We ran r2SCAN on FeCoAl2 (P4/mmm, tetragonal) and found that its number of 3d electrons per iron atom in filled states is 7.0, its DOS-weighted average of E − EF over occupied Fe 3d states is -2.15 eV, its number of 3d electrons per cobalt atom in filled states is 8.0, its DOS-weighted average of E − EF over occupied Co 3d states is -1.94 eV, its number of 3p electrons per aluminum atom in filled states is 2.3 and its DOS-weighted average of E − EF over occupied Al 3p states is -4.21 eV.
We ran r2SCAN on YAuAl (P-62m, hexagonal) and found that its number of 4d electrons per yttrium atom in filled states is 2.1, its DOS-weighted average of E − EF over occupied Y 4d states is -2.49 eV, its number of 5d electrons per gold atom in filled states is 9.5, its DOS-weighted average of E − EF over occupied Au 5d states is -5.43 eV, its number of 3p electrons per aluminum atom in filled states is 2.5 and its DOS-weighted average of E − EF over occupied Al 3p states is -2.77 eV.